MoNi₄ (No. 166)
functional: PBEsol
remark: without LO-TO splitting
highest Γ-point phonon frequency: 290 cm⁻¹

ZnTiN₂ (No. 141)
functional: PET-MAD-S 1.6 (machine-learned potential)
remark: without LO-TO splitting
highest Γ-point phonon frequency: 534 cm⁻¹